Compound, Space group, Case, Functional, Remark, Volume [Å³ per atom]
Ti2CrMn2Fe, C2/m, -, DFT (r2SCAN), doubtful, 14
GaIn₃Ca₂Te₈, Pm, under biaxial strain of +3.6% in the (010) plane, BLYP, -, 41
In2Ga2PAs3, P3m1, -, DFT (PBEsol), -, 25
delafossite CoPtO₂, -, -, hybrid DFT (HSE06), -, 10